First-principles data

regular Al–O bond near the interface between amorphous SiO2 and amorphous Al2O3 on top of it, 0.6 Å into the amorphous Al2O3 from interface 1, total charge 0, reaction: Al-O + H2O → Al-OH + H-O by r2SCAN (remark: one path at one site in one model; the bonds that change differ from those named; an end point may not be fully relaxed; the path dips below its end; not checked against measurements) -> energy of the final state with respect to the neutral site plus free H2O -0.24 eV